With r2SCAN meta-GGA, we obtain for the diamond (110)/PdSn interface an interface energy of 4.39 J/m².

Calculations on the diamond (110)/TaPd3 interface with r2SCAN meta-GGA yield an interface energy of 4.38 J/m².

With r2SCAN meta-GGA, we obtain for the BeTe (110)/ZrGe2 interface an interface energy of 0.51 J/m².

With r2SCAN meta-GGA, we obtain for the GaN (000-1)/Sc3Si5 interface an interface energy of 0.65 J/m².

Calculations on the AlGaN2 (000-1)/HfW2 interface with r2SCAN meta-GGA yield an interface energy of 0.56 J/m².

Calculations on the InAlAs2 (110)/Al interface with r2SCAN meta-GGA yield an interface energy of 0.93 J/m².

With r2SCAN meta-GGA, we obtain for RhSb on Ge(110) an interface energy of 0.47 J/m².

With r2SCAN meta-GGA, we obtain for the GaN (000-1)/Ni2Si interface an interface energy of 2.12 J/m².